gas-phase reaction YF → Y + F | a collision-limit estimate on ωB97M-V//PBE0-D3(BJ) (remark: not checked against measurements) | log10 of an upper bound on the high-pressure rate constant in s⁻¹ (200 °C): -58.2 | log10 of an upper bound on the high-pressure rate constant in s⁻¹ (300 °C): -45.3 | log10 of an upper bound on the high-pressure rate constant in s⁻¹ (400 °C): -36.3
the gas-phase reaction GeMe3(hfac) → GeMe3 + hfac, hfac: hexafluoroacetylacetonato | a collision-limit estimate on CCSD(T)//PBE0-D3(BJ) (remark: not checked against measurements) | log10 of an upper bound on the high-pressure rate constant in s⁻¹ (200 °C): -20.9 | log10 of an upper bound on the high-pressure rate constant in s⁻¹ (300 °C): -13.7 | log10 of an upper bound on the high-pressure rate constant in s⁻¹ (400 °C): -8.6
gas-phase reaction ZnMe(OtBu) → ZnMe + OtBu | a collision-limit estimate on r²SCAN-D4//PBE0-D3(BJ) (remark: not checked against measurements) | log10 of an upper bound on the high-pressure rate constant in s⁻¹ (200 °C): -21.2 | log10 of an upper bound on the high-pressure rate constant in s⁻¹ (300 °C): -14.3 | log10 of an upper bound on the high-pressure rate constant in s⁻¹ (400 °C): -9.4
gas-phase reaction CF3Cl → CF2Cl + F | a collision-limit estimate on ωB97M-V//PBE0-D3(BJ) (remark: not checked against measurements) | log10 of an upper bound on the high-pressure rate constant in s⁻¹ (200 °C): -38.5 | log10 of an upper bound on the high-pressure rate constant in s⁻¹ (300 °C): -28.6 | log10 of an upper bound on the high-pressure rate constant in s⁻¹ (400 °C): -21.6
gas-phase reaction Se(OiPr)2 → Se(OiPr) + OiPr | a collision-limit estimate on PBE0-D3(BJ) (remark: not checked against measurements) | log10 of an upper bound on the high-pressure rate constant in s⁻¹ (200 °C): -5.4 | log10 of an upper bound on the high-pressure rate constant in s⁻¹ (300 °C): -0.9 | log10 of an upper bound on the high-pressure rate constant in s⁻¹ (400 °C): 2.3
gas-phase reaction BCl2I → BClI + Cl | a collision-limit estimate on PBE0-D3(BJ) (remark: not checked against measurements) | log10 of an upper bound on the high-pressure rate constant in s⁻¹ (200 °C): -35.9 | log10 of an upper bound on the high-pressure rate constant in s⁻¹ (300 °C): -26.6 | log10 of an upper bound on the high-pressure rate constant in s⁻¹ (400 °C): -20.1
gas-phase reaction ZnCl(NMe2) → Zn(NMe2) + Cl | a collision-limit estimate on r²SCAN-D4//PBE0-D3(BJ) (remark: not checked against measurements) | log10 of an upper bound on the high-pressure rate constant in s⁻¹ (200 °C): -31.3 | log10 of an upper bound on the high-pressure rate constant in s⁻¹ (300 °C): -22.9 | log10 of an upper bound on the high-pressure rate constant in s⁻¹ (400 °C): -16.9
gas-phase reaction AsMe2(NEt2) → AsMe2 + NEt2 | a collision-limit estimate on ωB97M-V//PBE0-D3(BJ) (remark: not checked against measurements) | log10 of an upper bound on the high-pressure rate constant in s⁻¹ (200 °C): -5.5 | log10 of an upper bound on the high-pressure rate constant in s⁻¹ (300 °C): -1.1 | log10 of an upper bound on the high-pressure rate constant in s⁻¹ (400 °C): 1.9
gas-phase reaction MnI2 → MnI + I | a collision-limit estimate on r²SCAN-D4//PBE0-D3(BJ) (remark: not checked against measurements) | log10 of an upper bound on the high-pressure rate constant in s⁻¹ (200 °C): -17.6 | log10 of an upper bound on the high-pressure rate constant in s⁻¹ (300 °C): -11.7 | log10 of an upper bound on the high-pressure rate constant in s⁻¹ (400 °C): -7.5
gas-phase reaction TiCpF3 → TiCpF2 + F | a collision-limit estimate on ωB97M-V//PBE0-D3(BJ) (remark: not checked against measurements) | log10 of an upper bound on the high-pressure rate constant in s⁻¹ (200 °C): -36.6 | log10 of an upper bound on the high-pressure rate constant in s⁻¹ (300 °C): -27.0 | log10 of an upper bound on the high-pressure rate constant in s⁻¹ (400 °C): -20.3
gas-phase reaction TiCl3(NHiPr) → TiCl3 + NHiPr | a collision-limit estimate on ωB97M-V//PBE0-D3(BJ) (remark: not checked against measurements; unsure, as CCSD(T) disagrees) | log10 of an upper bound on the high-pressure rate constant in s⁻¹ (200 °C): -13.8 | log10 of an upper bound on the high-pressure rate constant in s⁻¹ (300 °C): -7.9 | log10 of an upper bound on the high-pressure rate constant in s⁻¹ (400 °C): -3.8
gas-phase reaction GaBr3 → GaBr2 + Br | a collision-limit estimate on CCSD(T)//PBE0-D3(BJ) (remark: not checked against measurements) | log10 of an upper bound on the high-pressure rate constant in s⁻¹ (200 °C): -20.7 | log10 of an upper bound on the high-pressure rate constant in s⁻¹ (300 °C): -14.1 | log10 of an upper bound on the high-pressure rate constant in s⁻¹ (400 °C): -9.4
gas-phase reaction [BaI2]2 → 2 BaI2 | a collision-limit estimate on ωB97M(2)//PBE0-D3(BJ) (remark: not checked against measurements) | log10 of an upper bound on the high-pressure rate constant in s⁻¹ (200 °C): -5.0 | log10 of an upper bound on the high-pressure rate constant in s⁻¹ (300 °C): -0.6 | log10 of an upper bound on the high-pressure rate constant in s⁻¹ (400 °C): 2.5
gas-phase reaction BCl2(Me-amd) → BCl(Me-amd) + Cl, Me-amd: N,N'-dimethylacetamidinato | a collision-limit estimate on ωB97M-V//PBE0-D3(BJ) (remark: not checked against measurements) | log10 of an upper bound on the high-pressure rate constant in s⁻¹ (200 °C): -31.0 | log10 of an upper bound on the high-pressure rate constant in s⁻¹ (300 °C): -22.6 | log10 of an upper bound on the high-pressure rate constant in s⁻¹ (400 °C): -16.6
the gas-phase reaction SbH → Sb + H | a collision-limit estimate on ωB97M(2)//PBE0-D3(BJ) (remark: not checked against measurements) | log10 of an upper bound on the high-pressure rate constant in s⁻¹ (200 °C): -11.8 | log10 of an upper bound on the high-pressure rate constant in s⁻¹ (300 °C): -7.2 | log10 of an upper bound on the high-pressure rate constant in s⁻¹ (400 °C): -3.9
gas-phase reaction SnCp2 → SnCp + Cp | a collision-limit estimate on ωB97M-V//PBE0-D3(BJ) (remark: not checked against measurements) | log10 of an upper bound on the high-pressure rate constant in s⁻¹ (200 °C): -9.1 | log10 of an upper bound on the high-pressure rate constant in s⁻¹ (300 °C): -3.9 | log10 of an upper bound on the high-pressure rate constant in s⁻¹ (400 °C): -0.3
the gas-phase reaction SiF3I → SiF3 + I | a collision-limit estimate on ωB97M-V//PBE0-D3(BJ) (remark: not checked against measurements) | log10 of an upper bound on the high-pressure rate constant in s⁻¹ (200 °C): -19.1 | log10 of an upper bound on the high-pressure rate constant in s⁻¹ (300 °C): -12.9 | log10 of an upper bound on the high-pressure rate constant in s⁻¹ (400 °C): -8.5
gas-phase reaction Hf(NMe2)3(SH) → Hf(NMe2)3 + SH | a collision-limit estimate on ωB97M(2)//PBE0-D3(BJ) (remark: not checked against measurements) | log10 of an upper bound on the high-pressure rate constant in s⁻¹ (200 °C): -29.7 | log10 of an upper bound on the high-pressure rate constant in s⁻¹ (300 °C): -21.5 | log10 of an upper bound on the high-pressure rate constant in s⁻¹ (400 °C): -15.7
gas-phase reaction [Be(NEt2)2]2 → 2 Be(NEt2)2 | a collision-limit estimate on ωB97M(2)//PBE0-D3(BJ) (remark: not checked against measurements) | log10 of an upper bound on the high-pressure rate constant in s⁻¹ (200 °C): 0.0 | log10 of an upper bound on the high-pressure rate constant in s⁻¹ (300 °C): 3.9 | log10 of an upper bound on the high-pressure rate constant in s⁻¹ (400 °C): 6.6
gas-phase reaction LaF2 → LaF + F | a collision-limit estimate on ωB97M-V//PBE0-D3(BJ) (remark: not checked against measurements; spin-contaminated) | log10 of an upper bound on the high-pressure rate constant in s⁻¹ (200 °C): -55.8 | log10 of an upper bound on the high-pressure rate constant in s⁻¹ (300 °C): -43.4 | log10 of an upper bound on the high-pressure rate constant in s⁻¹ (400 °C): -34.7
the gas-phase reaction Ag(acac) → Ag + acac, acac: acetylacetonato | a collision-limit estimate on CCSD(T)//PBE0-D3(BJ) (remark: not checked against measurements) | log10 of an upper bound on the high-pressure rate constant in s⁻¹ (200 °C): -8.7 | log10 of an upper bound on the high-pressure rate constant in s⁻¹ (300 °C): -4.2 | log10 of an upper bound on the high-pressure rate constant in s⁻¹ (400 °C): -1.0
gas-phase reaction TaFCl4 → TaCl4 + F | a collision-limit estimate on ωB97M(2)//PBE0-D3(BJ) (remark: not checked against measurements) | log10 of an upper bound on the high-pressure rate constant in s⁻¹ (200 °C): -39.4 | log10 of an upper bound on the high-pressure rate constant in s⁻¹ (300 °C): -29.5 | log10 of an upper bound on the high-pressure rate constant in s⁻¹ (400 °C): -22.6
the gas-phase reaction InH2(iPr) → InH2 + iPr | a collision-limit estimate on ωB97M-V//PBE0-D3(BJ) (remark: not checked against measurements) | log10 of an upper bound on the high-pressure rate constant in s⁻¹ (200 °C): -6.7 | log10 of an upper bound on the high-pressure rate constant in s⁻¹ (300 °C): -2.4 | log10 of an upper bound on the high-pressure rate constant in s⁻¹ (400 °C): 0.7
gas-phase reaction Cu(Me-amd) → Cu + Me-amd, Me-amd: N,N'-dimethylacetamidinato | a collision-limit estimate on ωB97M-V//PBE0-D3(BJ) (remark: not checked against measurements) | log10 of an upper bound on the high-pressure rate constant in s⁻¹ (200 °C): -12.2 | log10 of an upper bound on the high-pressure rate constant in s⁻¹ (300 °C): -7.2 | log10 of an upper bound on the high-pressure rate constant in s⁻¹ (400 °C): -3.7
gas-phase reaction MoO(OEt)4 → MoO(OEt)3 + OEt | a collision-limit estimate on CCSD(T)//PBE0-D3(BJ) (remark: not checked against measurements) | log10 of an upper bound on the high-pressure rate constant in s⁻¹ (200 °C): -10.0 | log10 of an upper bound on the high-pressure rate constant in s⁻¹ (300 °C): -4.5 | log10 of an upper bound on the high-pressure rate constant in s⁻¹ (400 °C): -0.7
gas-phase reaction SiH3(NiPr2) → SiH2(NiPr2) + H | a collision-limit estimate on r²SCAN-D4//PBE0-D3(BJ) (remark: not checked against measurements) | log10 of an upper bound on the high-pressure rate constant in s⁻¹ (200 °C): -22.1 | log10 of an upper bound on the high-pressure rate constant in s⁻¹ (300 °C): -15.3 | log10 of an upper bound on the high-pressure rate constant in s⁻¹ (400 °C): -10.5
gas-phase reaction V(NtBu)(OiPr)3 → V(NtBu)(OiPr)2 + OiPr | a collision-limit estimate on r²SCAN-D4//PBE0-D3(BJ) (remark: not checked against measurements) | log10 of an upper bound on the high-pressure rate constant in s⁻¹ (200 °C): -19.8 | log10 of an upper bound on the high-pressure rate constant in s⁻¹ (300 °C): -12.7 | log10 of an upper bound on the high-pressure rate constant in s⁻¹ (400 °C): -7.6
the gas-phase reaction Ti(NCO)(OMe)3 → Ti(OMe)3 + NCO | a collision-limit estimate on ωB97M-V//PBE0-D3(BJ) (remark: not checked against measurements) | log10 of an upper bound on the high-pressure rate constant in s⁻¹ (200 °C): -24.6 | log10 of an upper bound on the high-pressure rate constant in s⁻¹ (300 °C): -16.7 | log10 of an upper bound on the high-pressure rate constant in s⁻¹ (400 °C): -11.2
gas-phase reaction AlMeCl2(NCMe) → AlMeCl2 + MeCN, NCMe: acetonitrile | a collision-limit estimate on PBE0-D3(BJ) (remark: not checked against measurements) | log10 of an upper bound on the high-pressure rate constant in s⁻¹ (200 °C): 6.0 | log10 of an upper bound on the high-pressure rate constant in s⁻¹ (300 °C): 7.9 | log10 of an upper bound on the high-pressure rate constant in s⁻¹ (400 °C): 9.2
gas-phase reaction YI → Y + I | a collision-limit estimate on r²SCAN-D4//PBE0-D3(BJ) (remark: not checked against measurements) | log10 of an upper bound on the high-pressure rate constant in s⁻¹ (200 °C): -24.5 | log10 of an upper bound on the high-pressure rate constant in s⁻¹ (300 °C): -17.6 | log10 of an upper bound on the high-pressure rate constant in s⁻¹ (400 °C): -12.8
the gas-phase reaction TiH(NMe2)3 → Ti(NMe2)3 + H | a collision-limit estimate on ωB97M(2)//PBE0-D3(BJ) (remark: not checked against measurements) | log10 of an upper bound on the high-pressure rate constant in s⁻¹ (200 °C): -15.6 | log10 of an upper bound on the high-pressure rate constant in s⁻¹ (300 °C): -9.9 | log10 of an upper bound on the high-pressure rate constant in s⁻¹ (400 °C): -6.0
gas-phase reaction [GaMe2(NEtMe)]2 → 2 GaMe2(NEtMe) | a collision-limit estimate on CCSD(T)//PBE0-D3(BJ) (remark: not checked against measurements) | log10 of an upper bound on the high-pressure rate constant in s⁻¹ (200 °C): 0.1 | log10 of an upper bound on the high-pressure rate constant in s⁻¹ (300 °C): 3.7 | log10 of an upper bound on the high-pressure rate constant in s⁻¹ (400 °C): 6.2